First-principles data

| Compound | System | Theory | Remark | Log10 of the zero-point-corrected reverse rate per second (at 125 °C) | Log10 of the zero-point-corrected reverse rate per second (at 400 °C) |
|---|---|---|---|---|---|
| O vacancy in the vicinity of the a-InGa3Zn2O8/a-HfO2 interface | 0.2 Å into the amorphous HfO2 from interface 1, total charge +2, reaction: H in the O vacancy + H on a nearby anion → the vacancy + H2 | r2SCAN + transition-state theory with a kT/h prefactor | one path at one site in one model; the products have a lower arrangement; not checked against measurements | 8.9 | 10.7 |
| SiO2 on Si(001) | Si dangling bond (backed by three Si, a model of the Pb1 centre) near the interface, 0.6 Å into the Si from interface 2, total charge +1, reaction: Si-H → bare Si + H in a nearby bond | HISS + transition-state theory with a kT/h prefactor | one path at one site in one model; the same calculation in HSE06 missed its lab check | 3.4 | 7.5 |
| Si DB backed by three C atoms near the interface of SiO2 with the polar faces of 4H-SiC, interface model 3 | 0.6 Å into the 4H-SiC from interface 1, the Si face, (0001), of 4H-SiC against SiO2, total charge +1, reaction: Si-H → bare Si + H in a nearby bond | r2SCAN + transition-state theory with a kT/h prefactor | one path at one site in one model; the bonds that change differ from those named; the same calculation in HSE06 missed its lab check | 2.4 | 6.9 |
| vacant O site near the boundary between non-crystalline SiO2 and non-crystalline InGaZnO4 (model 2) | 5.3 Å into the amorphous SiO2 from interface 2, total charge +1, reaction: among the atoms of Si-H-Si, a step that breaks O-Si and Si-H and forms Si-Si and O-H | r2SCAN + transition-state theory with a kT/h prefactor | one path at one site in one model; a more direct path may be much lower; an end point may not be fully relaxed; may include a change elsewhere in the stack; more than one step, with one saddle converged; the products have a lower arrangement; not checked against measurements | -2.3 | 4.1 |